r2SCAN+rVV10 gives a top Cu atom (originally bonded to 1 O) carrying 1 Cl and 1 CO (the surface has 1 H on its O atoms) on adsorbate-free Cu2O(111) (simulation cell with a 1.24 nm² cross-section parallel to the surface) (remark: a state may be metastable; its electronic state is in doubt) an atoms-in-molecules (AIM) Bader charge of Cu of 0.48 e, a Q_Bader(ligands, total) of -0.66 e, an outward relaxation of the Cu atom of 1.96 angstrom and a number of remaining Cu–surface bonds of 0.
r2SCAN+rVV10 gives a top Cu atom (originally bonded to 3 Cl) carrying 1 PMe3 on (110) CuCl surface (simulation cell with a 1.60 nm² cross-section parallel to the surface) (remark: the whole slab distorted, so it may not be the real surface) an atoms-in-molecules (AIM) Bader charge of Cu of 0.48 e, a Q_Bader(ligands, total) of 0.28 e, an outward relaxation of the Cu atom of 0.68 angstrom, a shortest surface bond of the Cu atom of 2.29 angstrom and a number of remaining Cu–surface bonds of 3.
r2SCAN+rVV10 gives a top Cu atom (originally bonded to 4 Cl) carrying 2 CNCH3 on (001) CuCl2 surface (simulation cell with a 1.67 nm² cross-section parallel to the surface) (remark: a lower magnetic state may exist; a state may be metastable; another spin state is close in energy) an atoms-in-molecules (AIM) Bader charge of Cu of 1.00 e, a Q_Bader(ligands, total) of 0.30 e, an outward relaxation of the Cu atom of 2.48 angstrom, a shortest surface bond of the Cu atom of 2.34 angstrom and a number of remaining Cu–surface bonds of 3.